DFT results

PET-MAD-S 1.6 (machine-learned potential) run on Ga2NAs (P3m1, No. 156), under biaxial strain of +0.5% in the (0001) plane finished: ΔE vs. the undeformed cell = 0.494 meV per atom, average in-plane stress (σxx + σyy)/2 (tensile > 0) = 0.939 GPa
DFT-r2SCAN run on wurtzite ZnS (P63mc), +0.75% shear strain between [0001] and [1-100] finished: ΔE vs. the undeformed cell = 0.101 meV per atom, τ = 0.222 GPa
DFT-PBEsol run on BaMg2O3 (Immm), -2.25% biaxial strain in the (010) plane, other dimensions held finished: ΔE vs. the undeformed cell = 11.77 meV per atom, average in-plane stress (σxx + σyy)/2 (tensile > 0) = -6.630 GPa
DFT-r2SCAN run on NbVO5 (Ama2, No. 40), under biaxial strain of +2.4% in the (001) plane finished: ΔE vs. the undeformed cell = 3.953 meV per atom, average in-plane stress (σxx + σyy)/2 (tensile > 0) = 1.338 GPa
DFT-PBEsol run on ZnAlBO4 (I-4, No. 82), under biaxial strain of -0.8% in the (001) plane finished: ΔE vs. the undeformed cell = 0.731 meV per atom, average in-plane stress (σxx + σyy)/2 (tensile > 0) = -1.444 GPa
DFT-r2SCAN run on indium gallium zinc oxide (R3m, No. 160), uniaxially strained by -4.5% along [11-20] finished: ΔE vs. the undeformed cell = 13.48 meV per atom, stress along the uniaxial loading direction (positive for tension) = -8.381 GPa
WC run on zincblende indium monoantimonide, uniaxially strained by +1.2% along [001] finished: ΔE vs. the undeformed cell = 0.450 meV per atom, stress along the uniaxial loading direction (positive for tension) = 0.436 GPa
DFT-r2SCAN run on Ga5N3As2 (R3m), -1% biaxial strain in the (10-10) plane finished: ΔE vs. the undeformed cell = 2.385 meV per atom, average in-plane stress (σxx + σyy)/2 (tensile > 0) = -2.508 GPa
DFT-PBEsol run on In4BiSb3 (P-43m, No. 215), uniaxially strained by +0.8% along [001] finished: ΔE vs. the undeformed cell = 0.182 meV per atom, stress along the uniaxial loading direction (positive for tension) = 0.234 GPa
DFT-PBEsol run on B4P2AsSb (P-4m2, No. 115), uniaxially strained by -1.5% along [001] finished: ΔE vs. the undeformed cell = 2.394 meV per atom, stress along the uniaxial loading direction (positive for tension) = -3.724 GPa
GFN1-xTB (tight binding) run on Co3Si (P6_3/mmc, No. 194), uniaxially strained by +1.2% along [0001] finished: ΔE vs. the undeformed cell = 1.785 meV per atom, stress along the uniaxial loading direction (positive for tension) = 3.561 GPa
DFT-r2SCAN run on Ti4Ni4In2BiSb (I-4, No. 82), under biaxial strain of -0.5% in the (001) plane finished: ΔE vs. the undeformed cell = 0.697 meV per atom, average in-plane stress (σxx + σyy)/2 (tensile > 0) = -1.290 GPa
SevenNet-0 (machine-learned potential) run on PtPbBiO6 (P312, No. 149), under biaxial strain of -1.2% in the (0001) plane finished: ΔE vs. the undeformed cell = 2.240 meV per atom, average in-plane stress (σxx + σyy)/2 (tensile > 0) = -1.998 GPa
TPSS run on RbMgBi (P4/nmm), -2.25% biaxial strain in the (110) plane finished: ΔE vs. the undeformed cell = 4.876 meV per atom, average in-plane stress (σxx + σyy)/2 (tensile > 0) = -0.991 GPa
DFT-PBEsol run on zinc fluorozirconate (R-3, No. 148), uniaxially strained by -1.6% along [0001] finished: ΔE vs. the undeformed cell = 0.614 meV per atom, stress along the uniaxial loading direction (positive for tension) = -0.748 GPa
PET-MAD-S 1.6 (machine-learned potential) run on SnSi3 (P-4m2, No. 115), uniaxially strained by +1.5% along [100] finished: ΔE vs. the undeformed cell = 1.586 meV per atom, stress along the uniaxial loading direction (positive for tension) = 1.516 GPa
GFN1-xTB (tight binding) run on SiGe (Imm2), -1.6% biaxial strain in the (001) plane finished: ΔE vs. the undeformed cell = 4.778 meV per atom, average in-plane stress (σxx + σyy)/2 (tensile > 0) = -1.968 GPa
MACE-MPA-0 (machine-learned potential) run on YSc2InN4 (I-4m2), -1.6% biaxial strain in the (001) plane finished: ΔE vs. the undeformed cell = 7.669 meV per atom, average in-plane stress (σxx + σyy)/2 (tensile > 0) = -6.200 GPa
DFT-r2SCAN run on Cs3Au2I (Immm, No. 71), under uniaxial strain of -3% in the [001] direction, other dimensions fixed finished: ΔE vs. the undeformed cell = 2.349 meV per atom, stress along the uniaxial loading direction (positive for tension) = -0.493 GPa
MACE-MPA-0 (machine-learned potential) run on LaSc3S4 (Pm-3m, No. 221), under biaxial strain of +1.5% in the (001) plane finished: ΔE vs. the undeformed cell = 5.757 meV per atom, average in-plane stress (σxx + σyy)/2 (tensile > 0) = 2.913 GPa
DFT-r2SCAN run on MgCd2Se3 (Cmc21), -1% biaxial strain in the (001) plane finished: ΔE vs. the undeformed cell = 1.456 meV per atom, average in-plane stress (σxx + σyy)/2 (tensile > 0) = -0.843 GPa
PET-OMAD-S (machine-learned potential) run on LaY2NC2 (P-3m1, No. 164), under biaxial strain of -2% in the (0001) plane finished: ΔE vs. the undeformed cell = 9.507 meV per atom, average in-plane stress (σxx + σyy)/2 (tensile > 0) = -4.556 GPa
PET-OMAD-S (machine-learned potential) run on SrCu2O2 (I41/amd), +2% uniaxial strain along [001] finished: ΔE vs. the undeformed cell = 2.033 meV per atom, stress along the uniaxial loading direction (positive for tension) = 2.337 GPa
MACE-MPA-0 (machine-learned potential) run on In4Bi (P-3m1, No. 164), under uniaxial strain of +1.6% in the [1-100] direction, other dimensions fixed finished: ΔE vs. the undeformed cell = 0.930 meV per atom, stress along the uniaxial loading direction (positive for tension) = 0.640 GPa
MS1 run on Mg3ZnO4 (Cmmm, No. 65), under biaxial strain of +1.2% in the (001) plane finished: ΔE vs. the undeformed cell = 3.153 meV per atom, average in-plane stress (σxx + σyy)/2 (tensile > 0) = 4.250 GPa
DFT-PBEsol run on chalcopyrite cadmium germanium diphosphide, under biaxial strain of +0.5% in the (001) plane finished: ΔE vs. the undeformed cell = 0.333 meV per atom, average in-plane stress (σxx + σyy)/2 (tensile > 0) = 0.479 GPa
DFT-PBEsol run on Al3As2Sb (Imm2, No. 44), under biaxial strain of +3% in the (010) plane finished: ΔE vs. the undeformed cell = 17.81 meV per atom, average in-plane stress (σxx + σyy)/2 (tensile > 0) = 3.743 GPa
DFT-PBEsol run on zinc silicon nitride (R-3m, No. 166), under uniaxial strain of +1.5% in the [0001] direction, other dimensions fixed finished: ΔE vs. the undeformed cell = 2.583 meV per atom, stress along the uniaxial loading direction (positive for tension) = 7.255 GPa
DFT-r2SCAN run on Rb2TlInO4 (P2/m), -2% biaxial strain in the (010) plane finished: ΔE vs. the undeformed cell = 6.505 meV per atom, average in-plane stress (σxx + σyy)/2 (tensile > 0) = -3.283 GPa
PET-OMat-S (machine-learned potential) run on Y2PdAg (P4/mmm, No. 123), under biaxial strain of +1% in the (110) plane finished: ΔE vs. the undeformed cell = 1.646 meV per atom, average in-plane stress (σxx + σyy)/2 (tensile > 0) = 1.109 GPa
DFT-r2SCAN run on Zn2STe (P3m1, No. 156), uniaxially strained by -1.5% along [0001] finished: ΔE vs. the undeformed cell = 1.789 meV per atom, stress along the uniaxial loading direction (positive for tension) = -1.566 GPa
optB86b-vdW run on BeCN2 (I-4m2, No. 119), under biaxial strain of +4.5% in the (001) plane finished: ΔE vs. the undeformed cell = 19.85 meV per atom, average in-plane stress (σxx + σyy)/2 (tensile > 0) = 7.075 GPa